* Sc$_{5}$RhGa$_{4}$ in P4/mmm, tetragonal, (110)-oriented surface, 9.3 Å thick: HSE06 hybrid DFT work function 3.82 eV
* B$_{3}$P$_{2}$As in P3m1, trigonal, neutral boron vacancy (next to 1 As and 3 P), 24-atom supercell, referenced to the pure elements: vdW-DF-cx (remark: doubtful: it includes the strain energy of another functional's geometry) defect formation energy 3.24 eV
* Sr$_{3}$HfAl$_{2}$O$_{9}$ in P$\bar{3}$m1, trigonal, neutral strontium vacancy (site 1 of 2), 45-atom supercell: BEEF-vdW density of states within about 0.4 eV of the Fermi level 0.698 states/eV per atom
* Ta$_{3}$W$_{3}$Mo in R3m, rhombohedral, (11$\bar{2}$0)-oriented surface, 6.8 Å thick: r2SCAN meta-GGA density of states within about 0.2 eV of the Fermi level 0.851 states/eV per atom